First-principles data

[r2SCAN+rVV10 shifted to the HSE06 gap] Rb2K2HgAs2 (space group No. 166): computed absorption threshold measured from the band-gap energy = 0.76 eV, optical absorption edge at 10 μm⁻¹ (direct transitions only) = 2.43 eV, 589 nm absorption coefficient due to k-conserving transitions = 1.3 per μm, η_max of an ideal 0.5 μm thick solar cell (direct transitions only) = 16.1 %